First-principles data

Task: estimate the r2SCAN result for Mn2Ni3Ga (space group Immm).
Answer: enthalpy of formation -0.34 eV atom⁻¹

Q: What does r2SCAN+rVV10 give for La3BaSb3 (space group R3c) (remark: the magnetic order is undecided)?
A: The net magnetic moment μ is 0.09 μ_B/atom.

Q: What does r2SCAN give for the (111) face of indium germanate (space group Fd-3m) (remark: may be polar)?
A: The γ_surf is 1.65 J m⁻².

Q: What does r2SCAN give for ScKS2 (space group R-3m)?
A: The enthalpy of formation is -2.03 eV atom⁻¹.

Q: What does r2SCAN give for Hf3Sr8Ge5O24 (space group Pm-3m)?
A: The decomposition energy ΔEd (compound minus competing phases) is 29 meV/atom.

Task: estimate the r2SCAN result for VW8O25 (space group P21/m).
Answer: average volume per atom 13.6 Å³/atom

Q: What does r2SCAN give for Ti3AgTe6 (space group P-31m) (remark: the magnetic order is undecided)?
A: The largest local moment is 0.48 μB, the saturation magnetic polarisation Js is 0.04 T, the unsigned degree of spin polarisation at EF is 64 % and the energy of the lowest non-ferromagnetic order relative to the ferromagnetic state is -2 meV per magnetic atom.

Q: What does r2SCAN give for lithium strontium orthosilicate (space group P3121)?
A: The average volume per atom is 11.3 Å³/atom.

Task: estimate the r2SCAN result for PtFe2 (space group I41/amd).
Answer: largest local moment 3.14 μB, saturation magnetic polarisation Js 1.85 T, unsigned degree of spin polarisation at EF 60 % and energy of the lowest non-ferromagnetic order relative to the ferromagnetic state 78 meV per magnetic atom

Task: estimate the r2SCAN result for Nd10SiO40As9 (space group I-4) (remark: 4f moments left out; the magnetic order is undecided).
Answer: largest local moment 0.18 μB and unsigned degree of spin polarisation at EF 100 %

Q: What does r2SCAN give for the (001) surface of CoNiPt (space group P2/m) (slab: large)?
A: The energy of oxygen adsorption with the regularized-restored SCAN (r²SCAN) functional is 1.15 eV.

Q: What does r2SCAN give for the (110) surface of RbPb26Se26F (space group Cm)?
A: The γ_surf is 0.20 J m⁻².